{"formula": "Ca3MnCr2O8", "sg": "P2_1", "xc": "PBE+U", "cell length a [Å]": 5.495, "unit cell dimension b [Å]": 5.436, "length of lattice vector c [Å]": 11.32, "β angle of the conventional unit cell [°]": 90.20}
{"formula": "Fe2CoNi", "sg": "P4/mmm", "xc": "DFT (LDA)", "density of electronic states g(E) within roughly 0.2 eV on either side of the Fermi level [states/eV per atom]": 1.235, "spin polarization near the Fermi level [%]": -69.41, "largest atomic spin magnetic moment [Bohr magnetons]": 2.511}
{"formula": "Hf2NbN3", "sg": "P-3m1", "xc": "optB88-vdW", "remark": "doubtful: it includes the strain energy of another functional's geometry", "formation energy from the elements [eV/atom]": -1.7}
{"formula": "PdPtNi2Si4", "sg": "Pm", "xc": "DFT (r2SCAN)", "avg. NN distance at the Pd site (10 neighbors) [Å]": 2.588}